Crystal & System & Theory & Remark & Distance from the V solute to the nearest O atom [angstrom] & Distance from the V solute to the nearest Mo atom [angstrom] & Distance from the V solute to the nearest Si atom [angstrom] & QTAIM charge of the V solute [e] & Hirshfeld magnetic moment of the V solute [μB] & Voronoi volume of the V solute [Å3] \\
\hline
V at the Mo/SiO2 coincidence phase boundary, (110) plane of Mo against the O-terminated (0001) plane of α-quartz SiO2 & most favorable segregation site, 1 solute per 1.19 nm², supercell with 17:6 surface cells, rotation angle 4.7°, in-plane strains in SiO2 of -0.9% and -4.3% & r2SCAN meta-GGA & an idealized interface, with no sites tried inside the SiO2; the partner has distorted & 1.97 & 2.57 & 2.70 & 0.96 & 0.00 & 14.1 \\